First-principles data

formula; space group; system; method; energy of substitution [eV]
Mg2HgZn3S6; P3m1; substitutional Li impurity at the Zn site (Li_Zn) (site 2 of 3), substituted fraction x = 1/9; PBEsol; 0.22
ordered Cd0.5Mg0.5Te; P3m1; substitutional Sb impurity at the Te site (Sb_Te) (next to 1 Cd and 3 Mg), substituted fraction x = 1/18; PBE; 2.15